Task: estimate the PBEsol + harmonic transition-state theory on rescaled RPBE geometries and vibrations result for S migration by the interstitial mechanism in Co [Fm-3m] (ferromagnetic, under 1 bar each of H2S and H2, as if the solution stayed dilute and no compound formed) (remark: not checked against measurements).
Answer: base-10 logarithm of the permeability in atoms per meter per second at 100 °C -20.5, base-10 logarithm of the permeability in atoms per meter per second at 400 °C -2.3 and base-10 logarithm of the permeability in atoms per meter per second at 800 °C 6.3

Q: What does HSE06 hybrid DFT give for an N vacancy with added 2 F near the interface of pseudomorphic Al0.25Ga0.75N on GaN(0001) (1.6 Å into the GaN from interface 1, the Ga face, (0001), of GaN against Al0.25Ga0.75N) (remark: one site in one model)?
A: The spin-only total magnetic moment of the supercell, charge state +1 is 0.00 μ_B.